First-principles data

the dissociation of adsorbed HCOOH into adsorbed CHOH and O on CO-precovered Ir(211) (9.1 CO per nm²) (A = 1.09 nm²) was studied in r²SCAN+rVV10//rev-vdW-DF2 (remark: not checked against measurements), where its surface reaction energy ΔE, each adsorbate in its own cell equals 1.02 eV.